Computed values

Calculations on YCuSe2 in C2/m with DFT (PBEsol) yield a bulk modulus of 58 GPa.